Calculated properties

Calculations on C16H24Cl4N2Pd (C2) with r²SCAN+rVV10 yield a computed band-gap energy of 2.1 eV.